| formula | symmetry | system | method | remark | result |
|---|---|---|---|---|---|
| barium technetium oxide BaTcO₃ | #221 | temperature: 300 | Boltzmann equation in the hybrid HSE06 | without scattering by spins | average lattice thermal conductivity at 300 K (HSE06) 12.2 W/m·K; lattice contribution to the thermal conductivity at 300 K, minimized over direction (Boltzmann equation, HSE06 hybrid functional) 12.22 W/m·K; κL anisotropy (max/min) at 300 K from the HSE06 phonon BTE 1.00 |
| intermetallic PdBe₂ | #227 | - | LDA | - | elastic shear modulus 67 GPa; modulus of elasticity 179 GPa |
| intermetallic LiHfPdIn | #216 | temperature: 600, bands: hse06, carriers: holes, doping: 19 | AMSET without the carriers' screening of phonons (r²SCAN's bands fitted to HSE06's, with spin-orbit coupling) | - | μh (AMSET, 600 K) 67 cm²/Vs; second-best-axis μp at 600 K computed with AMSET 67 cm²/Vs; POP share of the total hole scattering rate at 600 K (pure crystal) 93 %; inverse hole lifetime due to polar phonons in the impurity-free crystal at 600 K 45.5 per ps; hole drift mobility μ computed using AMSET at a carrier density of 10¹⁹ cm⁻³ and 600 K 58 cm²/Vs; p-type conductivity at p = 10¹⁹ cm⁻³ and 600 K (AMSET) 94 S/cm |
| CuPd4O5 | Ama2 | temperature: 300 | Boltzmann equation in PET-MAD, on a structure that the potential relaxed and DFT didn't | - | relative weight of the Wigner coherence term in κ_lat at 300 K (BTE with an ML interatomic potential) 2.00 %; 4ph share of the total scattering rate of heat-carrying phonons at 300 K (phonon BTE with an ML potential) 8.0 %; Λ50 at 300 K (phonon BTE, MLIP) 91.0 nm; a-axis lattice thermal conductivity at 300 K (BTE, machine-learned potential) 35.78 W/m·K; κL along b at 300 K (BTE, MLIP) 29.00 W/m·K; lattice thermal conductivity κL in the c direction at 300 K from the phonon BTE with a machine learning interatomic potential 34.94 W/m·K |